Computed values

Q: What does HSE06 on r2SCAN+rVV10 geometries give for an m-HfO2 (-111) slab in vacuum (P21/c, 4 cation layers) (unpassivated) (remark: not checked against measurements)?
A: The surface energy (mean of both faces) is 1.12 J/m2, the energy relative to the bulk monoclinic (P21/c) phase is 382.2 meV per cation and the magnitude of the difference between its faces' vacuum levels is 0.00 eV.

Task: estimate the one-shot HSE06 on r2SCAN+rVV10 orbitals and geometries result for a free-standing (112) film of 8 cation layers cut from tetragonal (P42/nmc) Hf0.5Zr0.5O2 (indexed on a 3.6 × 3.6 × 5.2 Å cell, Hf and Zr in alternate planes, with 2 × (O replaced by 2 F) on each face per 37 Å² cell) (remark: not checked against measurements).
Answer: surface energy (mean of both faces, relative to the crystal and free HF and H2O at 0 K) -0.68 J/m2, energy relative to the bulk monoclinic (P21/c) phase and free HF and H2O at 0 K -69.0 meV per cation and energy of the crystal that it was cut from relative to the bulk monoclinic (P21/c) phase 125.9 meV per cation